wurtzite GaN (P63mc), Mg on Ga's site next to Mn on Ga's site, charge -1, spin 2, about Cs symmetry, nucleus: Ga with 4 N at 1.93 to 1.95 Å, 3.18 Å from the atom with the most spin, mean of 2 alike
functional: HSE
quadrupole coupling eQVzz/h of ⁶⁹Ga: -4.15 MHz
field-gradient asymmetry η: 0.30
net spin on the atom (in its Voronoi cell): 0.009 electrons
net s spin on the atom (in its PAW sphere): 0.003 electrons
net p spin on the atom (in its PAW sphere): 0.004 electrons
net d spin on the atom (in its PAW sphere): 0.002 electrons